Computed values

compound  symmetry  case  method  ⟨d(O–Mo)⟩ over 3 neighbours of the defect's second O atom [Å]  average O–Mo bond length over 3 bonds to one of the two O atoms in the defect [Å]
2H-MoS2  No. 194  O incorporated on the S sublattice complexed with O incorporated on the S sublattice, 2H phase, experimental lattice parameters, charge state 0, D3h symmetry  RPBE  2.077  2.076